First-principles data

PBE run on SnCdP₂ in R3m finished: volume = 26.9 Å³/atom
PBE run on AuCuIn4 in I422 finished: volume = 21.7 Å³/atom